Q: What does r2SCAN give for hexagonal Tl3Y5 in No. 193?
A: The real relative permittivity (n² − k²) at 633 nm is -0.03.

Q: What does r2SCAN give for tetragonal Al2Rh4MgSc in No. 123?
A: The real relative permittivity (n² − k²) at 633 nm is -0.34.

Task: estimate the r2SCAN result for cubic WTa in No. 227.
Answer: real relative permittivity (n² − k²) at 633 nm -0.65

Task: estimate the r2SCAN result for D03 Co3Fe.
Answer: real relative permittivity (n² − k²) at 633 nm -2.2

Task: estimate the r2SCAN result for CeCo4B4-type Rh4DyB4.
Answer: real relative permittivity (n² − k²) at 633 nm -0.27

Task: estimate the r2SCAN result for NaZn13-type Co13La.
Answer: real relative permittivity (n² − k²) at 633 nm -4.9

Task: estimate the r2SCAN result for monoclinic MoWTa3 in No. 12.
Answer: real relative permittivity (n² − k²) at 633 nm -0.26

Q: What does r2SCAN give for Hf5AgSn3 in P63/mcm?
A: The real relative permittivity (n² − k²) at 633 nm is 1.7.

Task: estimate the r2SCAN result for orthorhombic GaPu in No. 71.
Answer: real relative permittivity (n² − k²) at 633 nm -1.8

Task: estimate the r2SCAN result for tetragonal SnCeOS2 in No. 129.
Answer: real relative permittivity (n² − k²) at 633 nm 7.6 and optical dielectric constant (imaginary part, 633 nm) 2.5

Task: estimate the r2SCAN result for Fe5Si3 in P63/mcm.
Answer: real relative permittivity (n² − k²) at 633 nm 4.3

Q: What does r2SCAN give for tetragonal TlPt5Si in No. 123?
A: The real relative permittivity (n² − k²) at 633 nm is -0.09.

Task: estimate the r2SCAN result for ScRu3Al2 in Cmmm.
Answer: real relative permittivity (n² − k²) at 633 nm -0.31

Q: What does r2SCAN give for γ′-tetranickel nitride?
A: The real relative permittivity (n² − k²) at 633 nm is -2.5 and the optical dielectric constant (imaginary part, 633 nm) is 10.

Task: estimate the r2SCAN result for cubic BiSnHf6 in No. 200.
Answer: real relative permittivity (n² − k²) at 633 nm -0.50

Q: What does r²SCAN+U give for cubic Ni2CuO4 in No. 227?
A: The real relative permittivity (n² − k²) at 633 nm is -1.7.

Task: estimate the r2SCAN result for Co2GaAl in P4/mmm.
Answer: real relative permittivity (n² − k²) at 633 nm 0.78